{"compound": "I-42d MgGeP2(001) on I-42d MgGeAs2(001), fit 4", "method": "HSE", "remark": "not checked against measurements", "VBO (MgGeP₂ − MgGeAs₂) [eV]": -0.54, "CBO (MgGeP₂ − MgGeAs₂) [eV]": 0.02}
{"compound": "Co(0001) on N-ended Ta2N(0001) (ε-Fe2N structure)", "method": "r2SCAN+rVV10", "vertical distance across the interface [Å]": 1.36}
{"compound": "P6₃/mmc Ti₃Al(0001) on top of P6₃/mmc Ti₃SiC₂(0001)", "method": "r2SCAN+rVV10", "work per unit area to separate the interface into two free surfaces [J m-2]": 4.29, "minimum atom–atom distance between film and substrate [Å]": 2.40, "contact potential difference (CPD) [eV]": -0.48}
{"compound": "Fm-3m TiC(100) on Pbam PbZrO3(001)", "method": "r2SCAN+rVV10 with HSE06 band edges", "remark": "this method failed a lab check: a barrier's change between two metals on one substrate", "Schottky barrier to the conduction band [eV]": 1.19, "Schottky barrier to the valence band [eV]": 2.34}